Compound, Space group, System, expt., Theory, Result
Ge2Ni3Zn3, Pmm2, -, -, vdW-DF-C09, volume 12.8 Å³/atom
HfGeTi2O8, P2, +1.2% biaxial strain in the (001) plane, -, DFT-r2SCAN, lattice constant a 5.433 Å; lattice constant b 5.439 Å; lattice constant c 5.548 Å; density 5.510 g/cm³; mean distance to the nearest neighbour 1.930 Å; shortest distance from Ge to its first shell of neighbours 1.893 Å
N6Nb5Ti, Cmmm, -, -, DFT-PBEsol, density of states within about 0.4 eV of the Fermi level 0.473 states/eV per atom
C4MoTa2V, C2/m, -, -, MACE-MPA-0 (machine-learned potential), formation energy -0.41 eV/atom
kesterite Cu2MgS4Sn, -, under uniaxial strain of -0.75% in the [001] direction, -, DFT-PBEsol, "hole mass (harmonic mean over directions) 0.244 m_e; energy relative to the unstrained cell 0.170 meV/atom; uniaxial stress, positive in tension -0.319 GPa"
C5HfSi4, P3m1, -, -, PET-MAD-S 1.6 (machine-learned potential), elastic constant C11 403.9 GPa; elastic constant C12 113.1 GPa; elastic constant C13 81.88 GPa; elastic constant C33 466.6 GPa; elastic constant C44 -27.61 GPa
Al4SSeTe2, Pm, -, -, HSE06@PBE, computed band gap 1.56 eV
copper antimony disulfide, R3m, -, CuSbS2 (Pnma): band gap = 1.5 eV, DFT-PBE, computed band gap 0.00 eV
KGaOSe, Pmm2, -, -, MACE-MPA-0 (machine-learned potential), volume 22.6 Å³/atom
CoNiO4Rb3, Cmcm, -, -, PBE+U, lattice constant a 6.339 Å; lattice constant b 9.636 Å; lattice constant c 10.89 Å
AgMnPtSn, F-43m, in the unit cell of MnPtAgGe, -, DFT-PBE, density of states within about 0.2 eV of the Fermi level 0.313 states/eV per atom; mean Fermi velocity 6.821 10⁵ m/s; spin polarisation near the Fermi level -0.35 %; largest spin moment on one atom 3.997 μB
AgCuCl2, R3m, -, -, GFN1-xTB (tight binding), bulk modulus 49 GPa